DFT results

crystal & space group & case & theory & result \\
\hline
ordered Ge0.0625Si0.9375 & P3m1, No. 156 & Mg-on-Si substitution (site 1 of 15), 1 of 45 replaced & PET-OMat-S (machine-learned potential) & energy of substitution 2.06 eV \\
Cd2ZnSe2Te & Cm, No. 8 & neutral Se vacancy (next to 1 Cd and 3 Zn), 36 atoms per supercell & DFT-HSE06 & calculated widest gap in the density of states around EF 1.782 eV; calculated HOMO-LUMO energy gap ΔEHL 1.782 eV \\